First-principles data

## melt-quenched amorphous InGaZnO4 (quench rate 270 K/ps), O atom (bonded to 1 Ga and 3 Zn; 3.46 Å from the defect) at interstitial H (charge -1; as a hydroxyl; nearest metals Zn at 2.5 Å, In at 2.5 Å, In at 2.7 Å, Zn at 2.7 Å and Zn at 2.8 Å)
HSE06 on r2SCAN geometries results
remark: such values missed their lab check; a learned potential made the glass; the structure isn't a minimum in HSE06; it may ionize in a larger cell; metals trap two of the electrons, and in HSE06 such forms are almost never as stable as charge +1; includes a lasting rearrangement of the glass
NQCC C_Q for ¹⁷O: -2.99 MHz